Simulation summary

ScO2 [C2/m] ([100] axis strained uniaxially by +1.5%) was studied in DFT-r2SCAN (remark: without LO-TO splitting), where its highest zone-center phonon equals 956 cm-1.
Within DFT-PBEsol, Hf3Mo [Immm] is found to have a bulk modulus of 129 GPa.
Within r2SCAN-L, NaBiSe2 [R3m] is found to have a formation energy of -0.80 eV/atom.
yavapaiite-type BaZrP2O8 was studied in DFT-HSE06, where its highest zone-centre vibration of the computed cell equals 1213 cm⁻¹.